DFT results

Q: What does r2SCAN meta-GGA give for Ba3B19O7 (P2_1)?
A: The shear modulus of elasticity is 129 GPa and the Young's modulus E is 301 GPa.